First-principles data

Sc4Os3In (P4/mmm), (210) surface
functional: r2SCAN
E_surf: 1.88 J m⁻²

CuGaTeS (I212121), (110) surface
functional: r2SCAN+rVV10
E_surf: 0.51 J m⁻²